diffusion of zinc in bulk molybdenum by GGA-PBEsol (remark: the same calculation in r2SCAN missed its lab check) → Em(Zn_Mo–V_Mo) 1.36 eV